Simulation summary

| formula | symmetry | theory | remark | highest optical phonon frequency at Γ [1/cm] |
|---|---|---|---|---|
| TiSi2-type titanium digermanide | - | r2SCAN | without LO-TO splitting | 313 |
| monoclinic VSbF2 | C2/m | r²SCAN+U+rVV10 | has imaginary modes; without LO-TO splitting | 431 |
| triclinic Ag3FeF8 (silver iron fluoride) | P1 | PBEsol+U | without LO-TO splitting | 513 |
| orthorhombic rubidium tetrathiomolybdate | Pnma | r²SCAN+rVV10 | without LO-TO splitting | 513 |